Task: estimate the r2SCAN+rVV10 result for rhombohedral K4Ce3MnSe8 [R-3m].
Answer: mean Bader basin volume (K) 21.5 Å³, mean Bader basin volume (Ce) 20.5 Å³, mean Bader basin volume (Mn) 14.1 Å³ and mean Bader basin volume (Se) 38.5 Å³

Task: estimate the r²SCAN result for Pd3Sb [Pmmn].
Answer: permittivity at 633 nm (ε1) -3.6 and permittivity at 633 nm (ε2) 16

Q: What does r2SCAN+rVV10 shifted to the HSE06 gap give for Fr5PaO5 [C2/m]?
A: The theoretical onset above band gap is 0.65 eV, the onset of direct absorption at 10 per μm is 4.68 eV, the direct absorption at 589 nm is 0.00 per μm and the efficiency of an ideal solar cell 0.5 μm thick by direct absorption is 5.9 %.

Task: estimate the r2SCAN+rVV10 result for monoclinic Ca(NH3)2Br2 [C2/m].
Answer: quadrupole coupling size (N) 3.46 MHz, highest NQR line (N) 2.63 MHz, field gradient Vzz (Br) -5.42 ×10²¹ V/m², field gradient's asymmetry (Br) 0.23, quadrupole coupling size (Br) 40.5 MHz and highest NQR line (Br) 20.4 MHz

Q: What does r2SCAN+rVV10 give for Ca3Cu2 [Cmc21]?
A: The resistivity times mean free path along worst axis is 23.5 ×10⁻¹⁶ Ω m².

Task: estimate the r2SCAN+rVV10 result for Rb4Cd3SnCl12 [Im-3m].
Answer: mean Bader charge (Rb) 0.90 e, mean Bader charge (Cd) 1.22 e, mean Bader charge (Sn) 1.39 e and mean Bader charge (Cl) -0.72 e

Q: What does r2SCAN+rVV10 give for triclinic C24H35I2NO5 [P1]?
A: The volume is 10 Å³/atom.

Q: What does r²SCAN give for monoclinic Mg2MnNbN4 [P2/m]?
A: The mean Bader charge (Mg) is 1.72 e, the mean Bader charge (Mn) is 1.56 e, the mean Bader charge (Nb) is 2.38 e and the mean Bader charge (N) is -1.85 e.

Q: What does r²SCAN give for tetragonal Pd5CdP [P4/mmm]?
A: The shear modulus is 53.8 GPa, the Young's modulus is 145 GPa, the Poisson ratio is 0.35, the density is 10.3 g/cm³, the hydrostatic bulk modulus is 164 GPa and the universal anisotropy index is 0.89.

Task: estimate the HSE06 result for orthorhombic Nd2Cu2O5 [Pbam] (remark: 4f levels left out).
Answer: theoretical least direct gap 3.35 eV

Task: estimate the r2SCAN+U result for trigonal PbCdMnF6 [P-31c].
Answer: other spins edge below the valence band top 1.61 eV and other spins edge above the conduction band bottom 0.17 eV

Task: estimate the HSE06 result for KCrVBr6 [P-31c].
Answer: sizes of the largest moments within atomic spheres (Cr) 2.97 μB and sizes of the largest moments within atomic spheres (V) 2.57 μB

Task: estimate the r²SCAN result for tetragonal CaIrIn5 [P4/mmm].
Answer: elastic constant (C11) 129 GPa, elastic constant (C12) 34.2 GPa, elastic constant (C13) 46.3 GPa, elastic constant (C33) 100 GPa, elastic constant (C44) 37.4 GPa and elastic constant (C66) 29.1 GPa

Task: estimate the r2SCAN+rVV10 result for triclinic C10H12ClNO [P-1].
Answer: electron density of states mass 2.5 m_e, effective density of conduction states at 300 K 9.8e+19 per cm³, distance to the next conduction band 0.16 eV, hole mass 3.5 m_e, hole density of states mass 5.1 m_e and effective density of valence states at 300 K 2.9e+20 per cm³

Q: What does r²SCAN give for orthorhombic La2Co3Sn5 [Ibam]?
A: The states at Fermi level with spin-orbit coupling is 0.54 per eV per atom.

Q: What does r²SCAN give for tetragonal TlAgMgF6 [P4_2nm]?
A: The mean Bader charge (Tl) is 1.95 e, the mean Bader charge (Ag) is 0.82 e, the mean Bader charge (Mg) is 1.80 e and the mean Bader charge (F) is -0.76 e.

Task: estimate the r²SCAN result for monoclinic Sr6Y2Al4O15 [C2].
Answer: bulk over shear modulus 1.75, longitudinal sound speed 6.35 km/s, transverse sound speed 3.62 km/s, mean sound speed 4.02 km/s, Debye temperature 492 K and minimum lattice thermal conductivity 1.3 W/(m K)

Task: estimate the r²SCAN result for orthorhombic BeSeO3·H2O [P2_12_12_1].
Answer: volume 10 Å³/atom

Q: What does r2SCAN+rVV10 give for orthorhombic lead(IV) sulfide [Pnnm]?
A: The formation energy is -0.3 eV/atom.

Task: estimate the r²SCAN result for ErFe2Si2 [I4/mmm].
Answer: net moment without 4f moments 4.98 μB per formula unit, magnetisation without 4f moments 0.76 T and spin polarisation at Fermi level percent without 4f moments 9

Task: estimate the r2SCAN+rVV10 result for orthorhombic Rb2Ag2HfTe4 [C222].
Answer: distance to the next valence band 0.59 eV

Task: estimate the r2SCAN+rVV10 result for Rb3MgGe2Br9 [P-3m1].
Answer: formation energy -1.4 eV/atom

Q: What does r²SCAN give for monoclinic Zr3Au2Al4 [C2/m]?
A: The interband ε2 (0.5 eV) is 41, the interband ε2 (0.75 eV) is 35, the interband ε2 (1 eV) is 30, the interband ε2 (1.25 eV) is 25, the interband ε2 (1.5 eV) is 23 and the interband ε2 (2 eV) is 19.

Task: estimate the r2SCAN+rVV10 result for trigonal PbTmInCl6 [P-31c].
Answer: distance to the next valence band 0.00 eV